DFT results

[RPA@r2SCAN] CsKH2S2 in No. 6: enthalpy of mixing ΔH_mix from the R3m end members KHS and CsHS = 26.14 meV per atom